At the DD-PBE0 on HSE06 geometries level, the vacancy-vacancy pair (Va_{Hf}–Va_{O}) in monoclinic hafnium oxide (-3 charge state, spin-1/2, at the O site with 3 Hf neighbors at an average distance of 2.08 Å, near-C1 symmetry) shows a net spin on all the Hf atoms of 0.69 electrons and a net spin on all the O atoms of 0.31 electrons.